According to DFT (PBE), ScInN2 (R-3m) has a wavenumber of the lowest-lying optical phonon at the Brillouin zone centre (negative if imaginary) of 124.5 cm-1 and an average ε∞ of 9.240. At the DFT-LDA level, a freestanding sheet of VHfS2Se2 (both in-plane lattice constants changed by +1%) shows a workfunction of 5.84 eV. At the rev-vdW-DF2 level, SnGeO2 (P21/m) shows an O-site bond length averaged over the 3 nearest neighbours of 2.062 Å. At the PET-OMat-S (machine-learned potential) level, HfSi3C4 (P3m1) shows a V/N of 11.9 Å3/atom. At the DFT (PBEsol) level, Ba2ScNbO6 (P4/mmm) ((001) plane strained biaxially by -3%, remaining dimensions unchanged) (remark: doubtful) shows a me* of 0.41 m₀. At the SevenNet-0 (machine-learned potential) level, Pt2Ru2GeSi3 (Pm) shows a wavenumber of the lowest-lying optical phonon at the Brillouin zone centre (negative if imaginary) of 57.94 cm-1. At the DFT (PBE) level, V2HfSi (Fm-3m) (remark: doubtful) shows an average DOS within approximately ±0.2 eV of the Fermi level of 0.972 states/eV per atom and an avg. Fermi velocity vF of 1.864 10⁵ m/s. According to DFT (PBEsol), CeLaZn4 (Imm2) (under biaxial strain of +1.5% in the (001) plane) has a lattice parameter a of 4.618 Å, a cell length b of 7.437 Å, a c lattice constant of 7.205 Å, a ρ_calc of 7.256 g/cm3, a mean nearest-neighbor separation of 2.723 Å and a min. La–1NN distance of 3.107 Å. At the DFT-LDA level, InGaO3 II (under biaxial strain of -3% in the (11-20) plane) shows a computed lowest direct band-gap energy E_dir of 2.195 eV. Measurements on unstrained InGaO3 (β-Ga2O3 type, C2/m) find a band gap of 3.3 eV (approximate). At the r2SCAN meta-GGA level, SnSiO4 (P2) shows a V/N of 13.9 Å3/atom. According to DFT-LDA, Cd2SeTe (R3m) has a V/N of 30.5 Å3/atom. According to r2SCAN meta-GGA, AgBiO2 (R-3m) has a ρ_calc of 7.870 g/cm3, a mean nearest-neighbor separation of 2.141 Å, a lattice parameter a of 3.654 Å, a c lattice constant of 19.10 Å and a Bi-site bond length averaged over the 6 nearest neighbours of 2.391 Å.